| Compound | System | Method | Remark | Xe Bader charge [e] | Maximum atomic displacement of the glass [angstrom] | Strain energy stored in the glass [eV] |
|---|---|---|---|---|---|---|
| hydrogenated amorphous silicon nitride (a-SiN:H, 20 at.% H, Si₄₄N₆₂H₂₆ supercell) | one Xe atom, transition state for passage through the bottleneck of one cell (ring of 6 Si, 5 N and 1 H), centred 0.79 Å from the nearest atom of the undeformed glass, tightest contact Xe to H at 2.36 Å | r2SCAN+rVV10 | the glass is a bond-switching model; bonds of the glass change | 0.02 | 1.67 | 3.57 |
| porous methylated silica glass (SiCOH) containing two CH3 groups per three Si (modeled by Si₂₇C₁₈O₄₅H₅₄) | one Xe atom, at the TS, bottleneck of one cell, d(center–nearest atom) = 2.54 Å in the unperturbed host, guest–host d_min = 2.84 Å for Xe···H | r2SCAN+rVV10 | the glass is a bond-switching model | 0.03 | 0.80 | 0.14 |
| amorphous Si-O-C network in which 9% of the atoms are C and none are H (model stoichiometry Si₄₂C₁₀O₆₄) | one Xe atom, at rest in the lowest-energy site of one cell, centered 3.43 Å from the nearest atom of the pristine glass, shortest contact Xe–O 3.47 Å | r2SCAN+rVV10 | the glass is a bond-switching model | 0.03 | 0.04 | 0.00 |
| amorphous hydrogenated silicon carbide (a-SiC:H) containing 42 at.% hydrogen (Si₄₀C₄₄H₆₀ model) | one Xe atom, at the TS, bottleneck of one cell, d(center–nearest atom) = 1.45 Å in the unperturbed host, guest–host d_min = 2.53 Å for Xe···H | r2SCAN+rVV10 | the glass is a bond-switching model | 0.04 | 2.60 | 1.61 |